First-principles data

We ran DFT (PBE) on orthorhombic MgPdAs in Pnma, no. 62 and found that its total magnetic moment per atom is 0.00 Bohr magnetons per atom. We ran DFT (PBE) on C15 ZrMo₂ and found that its total magnetic moment per atom is 0.00 Bohr magnetons per atom. When orthorhombic TlPb₂BiO₄ in Cmm2, no. 35 is calculated with r2SCAN+rVV10, the total magnetic moment per atom is 0.00 Bohr magnetons per atom. When Mo3O2S7 in Amm2 is calculated with r2SCAN+D4, the total magnetic moment per atom is 0.00 Bohr magnetons per atom. When monoclinic Hf₂As₂S₇ in Pm, no. 6 is calculated with r2SCAN+rVV10, the total magnetic moment per atom is 0.00 Bohr magnetons per atom. We ran DFT (PBEsol) on monoclinic CaCo₂O₄ in P2₁/m, no. 11 and found that its total magnetic moment per atom is 0.00 Bohr magnetons per atom. When orthorhombic BaCdGeS₄ in Ama2, no. 40 is calculated with DFT (PBEsol), the total magnetic moment per atom is 0.00 Bohr magnetons per atom. We ran DFT (r2SCAN) on Os2B3 in P63/mmc and found that its total magnetic moment per atom is 0.00 Bohr magnetons per atom. When tetragonal NbSiP in P4/nmm, no. 129 is calculated with DFT (r2SCAN), the total magnetic moment per atom is 0.00 Bohr magnetons per atom. When cubic Hf₂TcPd in Fm3̄m, no. 225 is calculated with r2SCAN+rVV10, the total magnetic moment per atom is 0.00 Bohr magnetons per atom. We ran DFT (r2SCAN) on trigonal sodium hexafluorostannate in P3̄1m, no. 162 and found that its total magnetic moment per atom is 0.00 Bohr magnetons per atom. When CuP3 in I-42d is calculated with hybrid DFT (HSE06), the total magnetic moment per atom is 0.00 Bohr magnetons per atom. When orthorhombic Li₂MgCl₄ in Imma, no. 74 is calculated with r2SCAN+rVV10, the total magnetic moment per atom is 0.00 Bohr magnetons per atom. When Nb2CSe2 in P-3m1 is calculated with r2SCAN+rVV10, the total magnetic moment per atom is 0.00 Bohr magnetons per atom. We ran rev-vdW-DF2 on cubic cesium lithium tungstate in F4̄3m, no. 216 and found that its total magnetic moment per atom is 0.00 Bohr magnetons per atom. When La2O2Se in I4/mmm is calculated with DFT (r2SCAN), the total magnetic moment per atom is 0.00 Bohr magnetons per atom. We ran r2SCAN+rVV10 on trigonal EuSn₂Sb₂ in P3̄m1, no. 164 (remark: the magnetic order is undecided) and found that its total magnetic moment per atom is 0.00 Bohr magnetons per atom. When LaTi6Rh3 in Cmcm is calculated with DFT (r2SCAN), the total magnetic moment per atom is 0.00 Bohr magnetons per atom. When orthorhombic lithium hydroxide in P2₁2₁2₁, no. 19 is calculated with DFT (r2SCAN), the total magnetic moment per atom is 0.00 Bohr magnetons per atom. When orthorhombic cobalt monoboride in Cmcm, no. 63 is calculated with DFT (r2SCAN), the total magnetic moment per atom is 0.00 Bohr magnetons per atom. When chalcopyrite copper gallium sulfide is calculated with r2SCAN+rVV10, the total magnetic moment per atom is 0.00 Bohr magnetons per atom. When tetragonal PrCuGaGe₂ in I4mm, no. 107 is calculated with DFT (r2SCAN) (remark: 4f moments left out), the total magnetic moment per atom is 0.00 Bohr magnetons per atom. We ran DFT (r2SCAN) on monoclinic W₂As₃ in C2/m, no. 12 and found that its total magnetic moment per atom is 0.00 Bohr magnetons per atom. We ran r2SCAN+rVV10 on rhombohedral BaHgO₂ in R3̄m, no. 166 and found that its total magnetic moment per atom is 0.00 Bohr magnetons per atom. When monoclinic Ba₃S₄I₂ in C2/c, no. 15 is calculated with r2SCAN+rVV10, the total magnetic moment per atom is 0.00 Bohr magnetons per atom. We ran DFT (r2SCAN) on monoclinic Ni₂Ga in C2/m, no. 12 and found that its total magnetic moment per atom is 0.00 Bohr magnetons per atom. We ran DFT (r2SCAN) on hexagonal V₃W₂Si₃ in P6₃/mcm, no. 193 and found that its total magnetic moment per atom is 0.00 Bohr magnetons per atom. We ran r2SCAN+rVV10 on tetragonal Cs₅Ca₂Sn₂Cl₁₃ in I4mm, no. 107 and found that its total magnetic moment per atom is 0.00 Bohr magnetons per atom. We ran DFT (r2SCAN) on MgBeSi in P4/nmm and found that its total magnetic moment per atom is 0.00 Bohr magnetons per atom. When monoclinic Ba₂Cu₂O₃ in C2/m, no. 12 is calculated with DFT (r2SCAN), the total magnetic moment per atom is 0.00 Bohr magnetons per atom. We ran DFT (r2SCAN) on trigonal CsHf₂N₃ in P3̄m1, no. 164 and found that its total magnetic moment per atom is 0.00 Bohr magnetons per atom. We ran r2SCAN+rVV10 on Ni3AgGe in P-3 (remark: the magnetic order is undecided) and found that its total magnetic moment per atom is 0.03 Bohr magnetons per atom.